Simulation summary

lead magnesium tungstate (P21/c) by r2SCAN meta-GGA -> formation enthalpy -2.13 eV/atom